Simulation summary

tungsten diselenide (space group P6$_3$/mmc, #194) (2H, tensile loading ∥ [10$\bar{1}$0], uniaxial stress state) was studied in r²SCAN+rVV10, where its stiffness of the softest long-wavelength acoustic wave (at 25% tensile strain) equals 3.8 GPa.
aluminum arsenide (space group F$\bar{4}$3m, #216) ([221] tensile deformation with full transverse and shear relaxation) was studied in DFT-r2SCAN, where its stiffness of the softest long-wavelength acoustic wave (at 17.5% tensile strain) equals 9.5 GPa.